DFT results

- ZnO (F-43m), (110) surface, 6.4 Å film: rigid-ion Morse (force field) specific surface energy 1.29 J m⁻²
- fcc Co (111), 14.0 Å thick: PBEsol specific surface energy 2.46 J m⁻² [lab value: Co (Fm-3m): mean surface energy = 1.95 J/m² (solid-vapour, near melting point)]
- AgAlO2 (Pna21), (010) surface, 10.3 Å film: LAK (remark: doubtful: it includes the strain energy of another functional's geometry) specific surface energy 1.62 J m⁻²
- NiAs-type VP (10-10) (P6<sub>3</sub>/mmc), 5.4 Å thick: MACE-MPA-0 (machine-learned potential) specific surface energy 1.57 J m⁻²
- Cu<sub>2</sub>GeSe<sub>3</sub> (010) (Cc), 5.9 Å thick: SCAN (remark: doubtful: it includes the strain energy of another functional's geometry) specific surface energy 0.36 J m⁻²
- GaScMgO<sub>4</sub> (11-20) (R3m), 6.6 Å thick: PBEsol specific surface energy 1.22 J m⁻²
- IrRu (11-20) (P-6m2), 9.5 Å thick: PBE (remark: doubtful: it includes the strain energy of another functional's geometry) specific surface energy 3.33 J m⁻²
- delta1-MoN (11-20), 4.3 Å thick: PBE specific surface energy 1.97 J m⁻²
- AlCuAg<sub>2</sub> (11-20) (P3m1), 5.7 Å thick: EAM (force field) specific surface energy 1.21 J m⁻²
- TaN (P-62m), (10-10) surface, 11.9 Å film: PBE (remark: doubtful: it includes the strain energy of another functional's geometry) specific surface energy 2.77 J m⁻²
- AlBN<sub>2</sub> (11-20) (P3m1), 4.3 Å thick: PET-OMat-S (machine-learned potential) specific surface energy 1.39 J m⁻²
- SrBaO<sub>2</sub> (110) (P4/mmm), 10.7 Å thick: MACE-MPA-0 (machine-learned potential) specific surface energy 0.33 J m⁻²